Computed values

Formula & Symmetry & Method & Result \\
\hline
LaIr4Ga6 & P-6m2 & r²SCAN & enthalpy of formation -0.62 eV atom⁻¹ \\
TiMn2Al5 & I4/mmm & r²SCAN & Mn magnetic moment 2.91 Bohr magnetons \\